Task: estimate the DFT-r2SCAN result for an O atom (bonded to 1 In and 2 Ga at 1.85 to 2.10 Å) (the higher in coupling of 2 such) in amorphous InGaZnO4 (defect-free, quenched sample 2) (remark: such values missed their lab check; a learned potential made the glass).
Answer: quadrupole coupling C_Q of ¹⁷O 5.18 MHz and field-gradient asymmetry η 0.25

Task: estimate the HSE06 on r2SCAN geometries result for an O atom (of a hydroxyl; neighbours Zn at 2.01 Å (which has 4 O), Zn at 2.05 Å (5 O), In at 2.25 Å (4 O); H at 0.978 Å; 0.98 Å from the defect) at interstitial H (charge -1; as a hydroxyl; nearest metals Zn at 2.3 Å, Ga at 2.5 Å, Zn at 2.6 Å, In at 2.8 Å and Zn at 2.9 Å) in amorphous oxide with a metal composition of In:Ga:Zn = 4:2:3 (remark: such values missed their lab check; a learned potential made the glass; it may ionize in a larger cell; metals trap two of the electrons, and in HSE06 such forms are almost never as stable as charge +1; includes a lasting rearrangement of the glass).
Answer: quadrupole coupling C_Q of ¹⁷O -5.29 MHz and field-gradient asymmetry η 0.26

Q: What does DFT-r2SCAN give for an O atom (bonded to 1 In, 1 Ga and 2 Zn; 2.56 Å from the defect) at an O vacancy holding one H (charge -1; as H on metal; the missing O was bonded to 2 In and 2 Zn; nearest metals In at 1.7 Å, Zn at 1.9 Å, Zn at 2.0 Å, Zn at 2.6 Å and Zn at 3.3 Å) in amorphous In-Ga-Zn oxide (In:Ga:Zn = 1:1:2) (remark: such values missed their lab check; a learned potential made the glass; it may ionize in a larger cell; metals trap two of the electrons, and in HSE06 such forms are almost never as stable as charge +1; includes a lasting rearrangement of the glass)?
A: The quadrupole coupling C_Q of ¹⁷O is 2.18 MHz and the field-gradient asymmetry η is 0.27.

Q: What does r2SCAN with semicore states give for an O atom (bonded to 1 In, 1 Ga and 1 Zn at 1.85 to 2.23 Å) in amorphous oxide with a metal composition of In:Ga:Zn = 2:1:1 (undefected host, quenched structure no. 5) (remark: such values missed their lab check; a learned potential made the glass)?
A: The quadrupole coupling C_Q of ¹⁷O is 3.51 MHz.

Q: What does DFT-r2SCAN give for an O atom (of a hydroxyl; neighbours Ga at 1.96 Å (which has 4 O), Zn at 1.99 Å (4 O), Zn at 2.14 Å (4 O); H at 1.017 Å; 1.02 Å from the defect) at interstitial H (charge -1; as a hydroxyl; nearest metals Ga at 2.4 Å, Zn at 2.5 Å, Zn at 2.5 Å, Zn at 2.7 Å and Ga at 2.7 Å) in amorphous oxide with a metal composition of In:Ga:Zn = 1:3:2 (remark: such values missed their lab check; a learned potential made the glass; metals trap two of the electrons, and in HSE06 such forms are almost never as stable as charge +1; includes a lasting rearrangement of the glass; the sign means little, as η is near 1)?
A: The quadrupole coupling C_Q of ¹⁷O is 3.45 MHz and the field-gradient asymmetry η is 0.95.

Task: estimate the LAK on r2SCAN geometries result for an O atom (bonded to 4 In at 2.09 to 2.22 Å) in amorphous oxide with a metal composition of In:Ga:Zn = 10:1:1 (undefected host, quenched structure no. 2) (remark: such values missed their lab check; a learned potential made the glass).
Answer: quadrupole coupling C_Q of ¹⁷O 1.60 MHz

Task: estimate the LAK on r2SCAN geometries result for an O atom (bonded to 4 Zn; 2.69 Å from the defect) at interstitial H (charge -1; as H on metal; nearest metals Zn at 1.6 Å, In at 1.9 Å, Zn at 2.7 Å, Zn at 2.8 Å and Zn at 2.8 Å) in amorphous In-Zn oxide (In:Zn = 1:2) (remark: such values missed their lab check; a learned potential made the glass; the structure isn't a minimum in HSE06; usually not the lowest form at this charge).
Answer: quadrupole coupling C_Q of ¹⁷O 2.09 MHz

Q: What does LAK on r2SCAN geometries give for an O atom (bonded to 3 In; 2.98 Å from the defect) at an O vacancy holding one H (charge +1; as H on metal; the missing O was bonded to 1 In and 2 Zn; nearest metals In at 1.8 Å, Zn at 2.1 Å, Zn at 2.7 Å, In at 3.6 Å and In at 3.6 Å) in non-crystalline In-Zn oxide of metal composition In:Zn = 5:1 (remark: such values missed their lab check; a learned potential made the glass)?
A: The quadrupole coupling C_Q of ¹⁷O is 5.10 MHz.